Simulation summary

ordered SrSnSe0.5S1.5 [Cm] by r2SCAN-L (remark: doubtful: it includes the strain energy of another functional's geometry) → formation energy -1.4 eV/atom
ordered In0.5Ga0.5P0.5Sb0.5 [Cm], (010) slab, 6.3 Å slab by GGA-PBEsol → electron affinity 4.7 eV
Rb2SrZn2SeS3 [Cm] by GGA-PBEsol → volume 26 Å³/atom
ω-Ti, (10-11) slab, 6.8 Å slab by GGA-PBEsol → work function 4.1 eV; vs measured: Ti (P63/mmc): work function 4.2 eV (photoelectric emission)
CuScY [I4mm], neutral Y-on-Cu antisite defect (Y(Cu)), calculated in a cell of 27 atoms by r²SCAN → largest shift of a host atom 0.485 Å
Sn3TiSSe7 [Pm], substitutional Sb on the Se site (Sb(Se)) (site 3 of 7), sublattice concentration 1/14 by r2SCAN+D3(BJ)-ATM (remark: doubtful: it includes the strain energy of another functional's geometry) → substitution energy 1.4 eV
In4ZnCa5, (110)-oriented slab, ≈8 Å thick, In → Tl substitution at the outermost In sites by GGA-PBEsol → mean distance to the nearest neighbour 3.214 Å, height between the outermost atoms 5.585 Å, distance from a replaced site to the nearest atom of the rest of the film 3.257 Å
NiNb2Ge2 [C2/m], (001) slab, 8.2 Å slab by GGA-PBEsol → surface energy 2.1 J/m2
ordered Ba2Si0.5Ge0.5Te4 [Pm] by GGA-PBEsol (remark: doubtful: two programs disagree under PBEsol) → mean electron effective mass 0.57 m_e
CuTiHf [I4mm], (110) slab, 10.7 Å slab by HISS → work function 4.1 eV
CaCu3S3 [R-3], Sc substituting for Ca, 1 in 8 by GGA-PBEsol → density of states within about 0.4 eV of the Fermi level 0.607 states/eV per atom
BaNi2Ga2 [I4/mmm], (100) surface, 10.4 Å film by HSE → density of states within about 0.2 eV of the Fermi level 0.491 states/eV per atom
Au7Pd2Ca3 [C2/m] by r²SCAN → volume 20 Å³/atom
ordered Hf0.5Ti0.5TaO4 [Cm], neutral Ta vacancy (V(Ta)) (site 1 of 2), calculated in a cell of 36 atoms by HSE → density of states within about 0.4 eV of the Fermi level 0.098 states/eV per atom
BiPtBaO6 [P312], substitutional F on the O site (F(O)), sublattice concentration 1/18 by HSE (remark: doubtful: the cells may differ in a second way, such as a distortion that only some of them made, so their differences needn't come from the stated change) → density of states within about 0.4 eV of the Fermi level 0.344 states/eV per atom
PuRu3C [Pm-3m], Hf substituting for Pu, 25% Hf by WC → density of states within about 0.4 eV of the Fermi level 1.357 states/eV per atom, spin polarisation near the Fermi level 70.42 %, net spin moment of the cell 11.66 μB, largest spin moment on one atom 4.244 μB
hexagonal Ge2Bi2Te5 [P-3m1], substitutional P on the Te site (P(Te)) (next to 3 Bi and 3 Ge), sublattice concentration 1/20 by r2SCAN+rVV10 (remark: doubtful) → substitution energy 1.0 eV
RhMg2Si [P6_3/mmc] by MACE-MPA-0 (machine-learned potential) → shear modulus (Hill average) 60.40 GPa, Young's modulus (Hill average) 150.4 GPa, elastic constant C11 197.7 GPa, elastic constant C12 95.19 GPa, elastic constant C13 41.93 GPa, elastic constant C33 153.2 GPa
chalcopyrite CdSnP2 [I-42d], Pt substituting for Sn, 1 in 8 by GAM → substitution energy 1.2 eV
RuCo2Cu [I-4m2], (100) surface, 3.5 Å film by HSE → net magnetic moment 1.6 μB/atom
Al3Cu7Ca2 [P2/m], neutral Ca vacancy (V(Ca)), 24-atom cell, chemical potentials of the pure elements by LDA (remark: doubtful: it includes the strain energy of another functional's geometry) → formation energy 3.4 eV
NdAsO4 [I41/a], (001) surface, 5.7 Å film by r2SCAN+SOC → electron affinity 4.8 eV
Ta2Nb [I4/mmm] by GGA-PBEsol → bulk modulus 199 GPa
Sc4BBr3Cl2 [C2/m], (010) slab, 5.4 Å slab by HSE (remark: doubtful: it includes the strain energy of another functional's geometry) → surface energy 0.9 J/m2
BiYLaTe [R3m], (11-20) slab, 4.5 Å slab by r²SCAN → computed band gap 0.0 eV
RhLiK2F6 [Fm-3m] by r²SCAN → formation energy -2.7 eV/atom
Cr5MgSe8 [I-4m2], substitutional S on the Se site (S(Se)) (next to 4 Cr), sublattice concentration 1/16 by HSE → net spin moment of the cell 32 μB, largest spin moment on one atom 3.612 μB
PbMgSe2 [C2/m], (100) slab, 16.2 Å slab by HSE → surface energy 0.5 J/m2
NbNaK2O4 [I-4] by HSE12s → computed band gap 5.7 eV
Pb3CdSSe3 [Cm] by SevenNet-0 (machine-learned potential) → lowest optical phonon at the zone centre (negative if imaginary) 16.60 cm⁻¹
Al6Y [P4/nbm], substitutional La on the Y site (La(Y)), sublattice concentration 1/4 by GGA-PBEsol → density of states within about 0.4 eV of the Fermi level 0.293 states/eV per atom
GeP, neutral P-on-Ge antisite in a sheet, 48-atom cell by r²SCAN → work function 4.3 eV